formula  method  size of the transition state's single imaginary frequency [cm^-1]  transition-state C–H bond length for the bond being broken [angstrom]  transition-state Si–N bond length for the bond being broken [angstrom]  length of the forming Si-H bond in the transition state [angstrom]
gas-phase reaction SiCl3N(CH3)2 → CH3NCH2 + SiHCl3  PBE0-D3(BJ)  833  1.828  1.814  1.633